formula  symmetry  system  method  remark  Voronoi atomic spin population ρ [electrons]
HfO2  Pca21  Ti on Hf's site, charge -2, spin 1, about C1 symmetry, nucleus: O with 2 Hf at 2.03 to 2.04 Å and 1 Ti at 2.15 Å, 2.15 Å from the atom with the most spin  r²SCAN on HSE06 geometries  the electron may be partly the host's own  0.031